We ran r²SCAN on trigonal Ti3Ga2N2 (P-3m1) and found that its magnetic moment is 0.0 μ_B/atom. When the monoclinic Rh2Si3Te3 (100) surface (Pc) is calculated with r2SCAN+rVV10, the specific surface energy is 0.6 J m-2. When trigonal MnTi6C3O6 (P-31m) is calculated with r²SCAN (remark: the magnetic order is undecided), the maximum local magnetic moment is 4.21 μB, the J_s is 0.00 T, the absolute DOS spin polarization at E_F is 0.00 % and the energy of the lowest non-ferromagnetic order relative to the ferromagnetic state is -2 meV per magnetic atom. We ran r2SCAN+rVV10 on the (211) surface of RbWO3 (Pm-3m) and found that its specific surface energy is 1.1 J m-2. When hexagonal BaGd3YSi3O13 (P63) is calculated with r2SCAN+U ΔSCF, scaled to measurement, the energy of the first 4f→5d absorption band of Ce³⁺ is 3.84 eV and the Ce³⁺ 5d–4f emission energy is 3.28 eV. When orthorhombic ordered HfSn0.5Si0.5 (Pmma) is calculated with r²SCAN, the G is 48 GPa and the modulus of elasticity in tension is 127 GPa. We ran r²SCAN on tetragonal CaCoPt5Sb (P4/mmm) and found that its E_form is -0.4 eV atom⁻¹. When orthorhombic ordered ScTe0.75Se0.25 (Cmmm) is calculated with r²SCAN, the mass per unit volume is 5.49 g/cm³, the energy relative to competing phases is 73 meV/atom, the crystal binding energy relative to isolated atoms is 4.58 eV atom⁻¹ and the DOS at the Fermi level is 0.62 per eV per atom. When spinel CdIn2Se4 is calculated with r²SCAN, the magnetic moment is 0.0 μ_B/atom. We ran r²SCAN on the monoclinic Pm2Zr2O7 (001) surface (P21) and found that its specific surface energy is 1.5 J m-2. Measurements on HfO2 (phase not stated) find a cohesive energy of 7.815 eV per atom (heats of formation). Measurements on HfO2 (tetragonal, P42/nmc) find a density of 10.1 g/cm³. When HfO2 (R-3) is calculated with r²SCAN, the mass per unit volume is 9.42 g/cm³, the energy relative to competing phases is 144 meV/atom and the crystal binding energy relative to isolated atoms is 7.71 eV atom⁻¹. We ran HSE on rhombohedral Pb21BiV6O28(PO4)7 (R3) and found that its computed electronic band gap is 3.1 eV. When Va_N in monoclinic ZnInAlSnN4 (Pc) is calculated with a hydrogen-like model (on r2SCAN's band mass) (remark: a hydrogen-like estimate), the DD-RSH-CAM donor transition level below the conduction band minimum is 0.02 eV. When tetragonal AgZn2AlTe4 (I-42m) is calculated with r2SCAN+rVV10, the mean atomic volume is 29 Å³ per atom. We ran r²SCAN on the orthorhombic Ca2CuO3 (110) surface (Immm) and found that its specific surface energy is 1.0 J m-2. When the rhombohedral TiTa4Re4Os (11-20) surface (R-3m) is calculated with r²SCAN, the specific surface energy is 3.4 J m-2. We ran r²SCAN on Li4Sr2YAlSiN6 (Cm) and found that its computed electronic band gap is 2.8 eV. When tetragonal LaAl3SiC4 (I4/m) is calculated with r²SCAN, the mass per unit volume is 4.41 g/cm³, the energy relative to competing phases is 8 meV/atom and the crystal binding energy relative to isolated atoms is 5.86 eV atom⁻¹. When the orthorhombic Ti2NbAl3 (010) surface (Cmmm) is calculated with r²SCAN, the work function is 4.0 eV. We ran r²SCAN on the trigonal Zr3FeAl5 (10-10) surface (P-3m1) and found that its specific surface energy is 1.9 J m-2. We ran r²SCAN on the (010) face of orthorhombic K2(NO2)(NO3) (Pmc21) and found that its specific surface energy is 0.2 J m-2. When monoclinic ordered CsSe0.5S0.5 (P21/c) is calculated with r2SCAN+rVV10, the E_form is -1.1 eV atom⁻¹. We ran HSE on rhombohedral HfSnN2 (R3m) and found that its computed electronic band gap is 1.5 eV. We ran GGA-PBEsol on orthorhombic YZrCu2 (Amm2) and found that its E_form is -0.1 eV atom⁻¹.